Computed values

Within r2SCAN+rVV10, Y2C3Sb in C2/m is found to have a formation energy of -0.4 eV/atom.

BiCrO4 in I4_1md was studied in r2SCAN+U, where its formation energy equals -1.6 eV/atom.

Al5Sb4P in Cmc21 was studied in r2SCAN+rVV10, where its V/N equals 27 Å^3/atom.

CoSnO4 in P2/m was studied in r2SCAN+U+rVV10, where its magnetic moment per atom equals 0.0 μB per atom.

Within r2SCAN, Pb3Ru2O8 in C2 is found to have a B_0 of 96 GPa.

TiV8 in P-3m1 was studied in PBEsol, where its B_0 equals 182 GPa.

RbFeSiO4 in Cm was studied in r2SCAN, where its formation energy equals -2.4 eV/atom.

Within r2SCAN+U+rVV10, ZnNiSb2O5 in P1 is found to have a formation energy of -1.4 eV/atom.

Within r2SCAN, the (1 3 0) surface plane of Ta4CoC2 in Cmcm is found to have a work function Φ of 4.4 eV.

BaCu3PSe5 in P1 was studied in r2SCAN, where its ρ_calc equals 5.24 g/cm^3, its ΔE vs. competing phases equals 58 meV/atom, its cohesive energy of the solid equals 3.62 eV/atom and its DOS at the Fermi level equals 0.25 per eV per atom.

Be3(BO3)2 in R-3c was studied in r2SCAN, where its computed band gap equals 4.7 eV.

CoZrRuO6 in P21 was studied in r2SCAN+U, where its formation energy equals -2.0 eV/atom.

NiPd3Au7 in Cm was studied in PBEsol, where its V/N equals 16 Å^3/atom.

Within r2SCAN+U, Sr3Ti2TcO9 in C2/m is found to have a V/N of 12 Å^3/atom.

carbon dioxide (CO2) in P4_2/mnm was studied in diffusion Monte Carlo on cohesion (with LDA's fixed nodes, against r2SCAN+rVV10), where its change in cohesive energy on going from DFT to diffusion QMC equals -0.11 eV/atom.

Co3MnO4 in Pmn21 was studied in r2SCAN+U, where its ΔE vs. competing phases equals 12 meV/atom.

Within r2SCAN+rVV10, Au2SnO4 in P-1 is found to have a computed minimum direct energy gap of 1.29 eV.

In the lab, FeF3 (D0_12, R-3c) shows a formation enthalpy of -1041.8 kJ/mol, or -2.6994 eV/atom (298 K). FeF3 in P21/m was studied in r2SCAN+U, where its formation energy equals -2.6 eV/atom.

Cu3AlO6 in P2/m was studied in r2SCAN, where its ρ_calc equals 5.37 g/cm^3, its ΔE vs. competing phases equals 66 meV/atom, its cohesive energy of the solid equals 4.46 eV/atom and its DOS at the Fermi level equals 0.35 per eV per atom.

MnNb6O4 in P4/mmm was studied in PBEsol, where its maximum on-site magnetic moment equals 2.83 μ_B, its magnetic polarization J equals 0.00 T, its abs(P(E_F)) equals 0.00 % and its energy gain of the FM state over the most stable alternative spin configuration equals -63 meV per magnetic atom.

Within r2SCAN+rVV10, FeSc2TaS6 in P3m1 is found to have a ρ_calc of 4.22 g/cm^3, a ΔE vs. competing phases of 73 meV/atom and a cohesive energy of the solid of 5.54 eV/atom.

Within r2SCAN, Nb2Cr4C3 in C2/m is found to have a formation energy of -0.1 eV/atom.

LaFe2GeC in Cmcm was studied in r2SCAN, where its B_0 equals 107 GPa.

Ti5Mn2Pd3 in R-3m was studied in r2SCAN, where its ρ_calc equals 7.27 g/cm^3, its ΔE vs. competing phases equals 115 meV/atom, its cohesive energy of the solid equals 4.53 eV/atom and its DOS at the Fermi level equals 1.06 per eV per atom.

The (1 1 1) surface plane of Sr2Ta4H13 in F-43m was studied in r2SCAN, where its surface energy equals 1.0 J/m^2.

Within r2SCAN, Y2Ge3N4 in P-42_1m is found to have a V/N of 15 Å^3/atom.

Within r2SCAN, Sr2Lu2O5 in P2_1/m is found to have a formation energy of -3.5 eV/atom.

Within r2SCAN, InWN3 in Pnma is found to have a V/N of 13 Å^3/atom.

Within HSE06, Al2WO5 in P-1 is found to have a computed band gap of 2.1 eV.

Within r2SCAN+rVV10, As4Te4 in P-1 (no spin) is found to have a B_0 of 16 GPa.

Within DD-r2SCANH, phosphorus oxynitride (PON) in I2_12_12_1 is found to have a computed band gap of 8.5 eV.

TiSi2O5 in C2/m was studied in r2SCAN+U, where its V/N equals 15 Å^3/atom.